| Formula | Space group | Functional | Remark | Piezoelectric coefficient e15 [C/m²] | Piezoelectric coefficient e24 [C/m²] | Piezoelectric coefficient e31 [C/m²] | Piezoelectric coefficient e32 [C/m²] | Piezoelectric coefficient e33 [C/m²] |
|---|---|---|---|---|---|---|---|---|
| KNaNbOF5 | Pna21 | DFT (r2SCAN) | signs depend on the cell's orientation | 0.09 | 0.05 | 0.16 | 0.03 | 0.08 |
| rhodium tetrafluoride | Fdd2 | PBEsol+U | signs depend on the cell's orientation | -0.07 | -0.02 | -0.15 | -0.17 | -0.23 |